Simulation summary

| formula | case | theory | remark | ΔE$_{seg}$ for the lowest-energy segregation site, bulk CoSi$_{2}$ substitutional reference (negative = attractive) [eV] |
|---|---|---|---|---|
| Cl substituting for Co at the symmetric Σ3 [1$\bar{1}$0] tilt grain boundary with (112) boundary plane in fluorite CoSi$_{2}$ | area per solute atom of 1.04 nm² | RPBE | not checked against measurements | -0.56 |